Computed values

formula	symmetry	theory	average volume per atom [Å3/atom]
Mn₄GaS₅	I4/m, #87	r2SCAN	17.4
Ga₃GeSbAs₂	Pmn2₁, #31	r²SCAN+rVV10	24.1
Ag₆MgGe₂O₆	P-31m, #162	r2SCAN	13.0
Cu3HgZn2GaGeTe8	P-4	HSE06	28.6